First-principles data

compound, symmetry, system, theory, remark, result
Sc2As, P4/nmm, -, optB86b-vdW, -, enthalpy of formation -1.03 eV atom⁻¹
GaIr2Hf, I4/mmm, "-2.4% equibiaxial strain in (001), other strain components zero", HSE06, -, electronic DOS in a window of about ±0.2 eV centered on the Fermi energy 0.178 states/eV per atom; average band velocity magnitude at E_F 10.88 10⁵ m/s; energy relative to the unstrained structure 31.75 meV atom⁻¹; average in-plane stress (tensile positive) -14.37 GPa
GaIn3O6, Cmc2_1, under 12 GPa pressure, r2SCAN, without LO-TO splitting, highest optical phonon frequency at Γ 731 1/cm
AgCuTi, I4mm, -, SCAN+rVV10, -, calculated band gap 0.00 eV